DFT results

amorphous In-Zn oxide (In:Zn = 2:1), In atom (bonded to 6 O; 3.08 Å from the defect) at interstitial H (charge +1; as a hydroxyl; nearest metals In at 2.7 Å, In at 2.8 Å, Zn at 2.8 Å, In at 2.9 Å and In at 3.1 Å)
functional: LAK on r2SCAN geometries
remark: such values missed their lab check, which had only other elements; a learned potential made the glass
quadrupole coupling C_Q of ¹¹⁵In: 206 MHz

Ru2Al3 (I4/mmm), free-standing 0.36 nm thick (101) film, 6 atomic layers, both faces Al-terminated and cut 0.58 Å above the next Al layer, 300 K, current along [010]
functional: DFT-r2SCAN
remark: not checked against measurements; partly reconstructed from the ideal cut
ballistic conductance per width: 2.91 G₀/nm
ballistic conductance per cross-sectional area: 0.625 ×10¹⁵ S/m²
ratio to the bulk's ballistic conductance per area: 1.28
ratio to the bulk's conductivity (at the same constant relaxation time): 0.852

reaction Al(dmap)Cl2* → Al(dmap)Cl* + Cl* on Al-terminated NiAl(100), dmap: 1-dimethylamino-2-propoxide
functional: optB88-vdW//rev-vdW-DF2
remark: this method puts whole depositions too far uphill
reaction energy (each species adsorbed separately): -0.15 eV

intermediate 2 for water attack cleaving the Ge–O bond of Ge(OH)₃–OGe(OH)₃, a cluster model of GeO₂, in aqueous solution, 2 further explicit waters, in pure water, associative path; at this point: adduct
functional: B3LYP-D4/C-PCM
Ge-O distance (bond to the leaving group): 1.898 Å

ordered ZnSe₀.₂₅S₀.₇₅ (P4̄3m), F_Se, an ordered alloy
functional: DD-RSH-CAM
remark: this method missed its lab check
transition level above valence band (+1/-1): 2.83 eV
transition level below conduction band (+1/-1): 0.88 eV

Ga₂O₃ (amorphous), O atom (bonded to 3 Ga at 1.81 to 2.03 Å), defect-free, quenched sample 7
functional: r2SCAN with semicore states
remark: such values missed their lab check; a learned potential made the glass
quadrupole coupling C_Q of ¹⁷O: 6.19 MHz

In-Ga-Zn oxide (amorphous, 10:1:1 metal atomic ratio), O atom (bonded to 3 In and 1 Zn; 3.61 Å from the defect) at interstitial H (charge -1; as a hydroxyl; nearest metals In at 2.6 Å, In at 2.6 Å, In at 2.8 Å, In at 2.9 Å and Zn at 2.9 Å)
functional: DFT-r2SCAN
remark: such values missed their lab check; a learned potential made the glass; metals trap two of the electrons, and in HSE06 such forms are almost never as stable as charge +1; includes a lasting rearrangement of the glass; the sign means little, as η is near 1
quadrupole coupling C_Q of ¹⁷O: 1.66 MHz
field-gradient asymmetry η: 0.91

indium gallium zinc oxide (InGaZnO₄) (P2/m), Hf_In–v_Ga complex, with its cations ordered, on the In site with 6 O neighbours at a mean 2.19 Å, net spin 1 μB at charge -1 and 0 μB at charge -2
functional: DFT-r2SCAN
remark: such values missed their lab check
emission width at 0 K (electron capture at charge -1): 0.36 eV

reaction of Si(CH₃)₃–NHSiH₃ (model compound for SiCN) with H₃PO₄ and the H₃O⁺ ion that cleaves the Si–N linkage in water, 3 further explicit waters, etchant at 1 mol/L, its parts already together, direct path with no adduct
functional: PBE0-D3(BJ)/SMD//B3LYP-D4
remark: this method missed its lab check
Gibbs energy of the reactant complex relative to the separated reactants (25 °C): -13.1 kJ/mol
Gibbs energy of the transition state relative to the separated reactants (Si-O forms, Si-N breaks and H transfer, 25 °C): 23.8 kJ/mol
Gibbs energy of the product complex relative to the separated reactants (25 °C): -62.3 kJ/mol

4H-SiC (P63mc), Tc on Si's site, 4H polytype, charge 0, spin 1/2, on the quasi-cubic site of Si, about C1 symmetry, nucleus: Si with 4 C at 1.87 to 1.89 Å, 3.12 Å from the atom with the most spin
functional: DD-PBE0 on HSE06 geometries
net spin on the atom (in its Voronoi cell): 0.015 electrons

tungsten monocarbide (WC) (P6̄m2), bound P–vacancy pair, with the vacancy on the C site,, P next to 6 W and 8 C
functional: r2SCAN+rVV10 on rescaled r2SCAN geometries
remark: not checked against measurements; the small cell strains the interstitial, raising its energy
binding energy of interstitial P to the vacancy (positive if they attract, without zero-point energy): 7.55 eV
binding energy of interstitial P to the vacancy (positive if they attract, with zero-point energy from r2SCAN): 7.55 eV

α-cristobalite SiO2(101) with 4.9 single silanols per nm², band of the Si-O stretch of OH bonded to Si (mixed with the bend of OH bonded to Si; motion of the slab's own bonds; 6 modes per cell) at the reacting site before the step O-H* + SiMe3(OEt) → O-SiMe2(OEt)* + CH4, 1.6 nm² cell
functional: r2SCAN+rVV10
remark: such values missed their lab check in r2SCAN+rVV10
harmonic wavenumber (intensity-weighted mean): 916 cm-1
harmonic wavenumber with D in place of H: 879 cm-1

wurtzite aluminium nitride (P6₃mc), Au_Al, charge -2, atom: N with 3 Al at 1.82 Å and 1 Au at 2.21 Å, 2.2 Å from the defect
functional: HSE06 ΔSCF on r2SCAN geometries
remark: such values missed their lab check
core-level N 1s binding-energy shift (relative to the perfect crystal): -1.56 eV

diamond cubic elemental silicon, Pt_Si–Sb_Si complex, in its lowest form at each charge
functional: DFT-HSE06
remark: the spin is unsure
relaxation volume (charge 0): 10.3 Å³
slope of the formation energy with tensile biaxial strain in the (001) plane (charge 0, minimum over orientations): -149 meV/%
slope of the formation energy with tensile biaxial strain in the (001) plane (charge 0, maximum over orientations): -44 meV/%
slope of the formation energy with tensile strain under uniaxial stress along [110] (charge 0, minimum over orientations): -96 meV/%
slope of the formation energy with tensile strain under uniaxial stress along [110] (charge 0, maximum over orientations): 31 meV/%

silicon-rich hydrogenated amorphous silicon nitride (SiN:H) with 13% H (modelled as Si52N56H16), one NH3 molecule, at one cell's bottleneck, in a ring of 8 Si and 7 N atoms, centred 1.47 Å from the nearest atom of the undisturbed glass, closest contact H to H 1.57 Å
functional: r2SCAN+rVV10
remark: not checked against measurements; the glass is a bond-switching model; for the intact gas, which may also react with the glass; one of the path's saddles is unconfirmed, so the barrier may be too low; a lower path may be missing
barrier to permeation (highest point of the easiest path through the glass, relative to the free gas): 3.18 eV
barrier to diffusion (highest point of the easiest path through the glass, relative to the lowest site): 3.80 eV
zero-point correction to the barrier to permeation: 0.15 eV

reaction Cu(dmap)2* → Cu(dmap)* + dmap* on Al-terminated θ-CuAl2(001) precovered with 15.9 Al per nm², 1.83 nm² cell, dmap: 1-dimethylamino-2-propoxide
functional: optB88-vdW//rev-vdW-DF2
remark: the same calculation in rev-vdW-DF2 missed its lab check on clean surfaces' barriers; the surface itself rearranges; the clean surface was searched harder than the layer; it binds differently on the clean surface; the clean surface's value is doubtful
energy of the transition state less that on the clean surface, both relative to the gas: 0.38 eV